{"formula": "Pt3Cd2", "sg": "P-3m1", "xc": "GGA-PBEsol", "volume [Å^3/atom]": 16.3}
{"formula": "BiSbV2O8", "sg": "P2, No. 3", "xc": "PET-MAD-S 1.6 (machine-learned potential)", "lowest optical phonon frequency at Γ (imaginary shown as negative) [cm⁻¹]": 29.78}
{"formula": "Mg4ZnTe5", "sg": "R3m", "xc": "GGA-PBEsol", "elastic stiffness coefficient c33 [GPa]": 65.16, "elastic stiffness coefficient c44 [GPa]": 10.71, "νH": 0.347, "polycrystalline longitudinal sound velocity [km s⁻¹]": 3.668, "vt (polycrystal) [km s⁻¹]": 1.774, "Debye temperature (elastic) [K]": 186.5}
{"formula": "MgAgGaSe2S", "sg": "P1", "xc": "GGA-PBEsol", "volume [Å^3/atom]": 23.8}
{"formula": "Ni4InGe3", "sg": "Im-3m, No. 229", "xc": "PET-OMat-S (machine-learned potential)", "remark": "without LO-TO splitting", "highest-frequency Γ mode without LO–TO splitting [cm⁻¹]": 229}
{"formula": "Mg3Sr", "sg": "Fm-3m", "xc": "r²SCAN", "density ρ [g/cm^3]": 2.350, "average nearest-neighbor distance [Å]": 3.327, "unit cell dimension a [Å]": 7.684, "average of the 8 shortest interatomic distances from the Sr site [Å]": 3.327}
{"formula": "LuPd2Sn", "sg": "Fm-3m, No. 225", "case": "+1.5% shear strain between [001] and [110]", "xc": "HSE", "lowest optical phonon frequency at Γ (imaginary shown as negative) [cm⁻¹]": 65.35}
{"formula": "V5WC3", "sg": "P3m1, No. 156", "case": "on the lattice of Nb5WC3", "xc": "r²SCAN", "average nearest-neighbor distance [Å]": 2.088, "average of the 3 shortest interatomic distances from the V site [Å]": 2.081}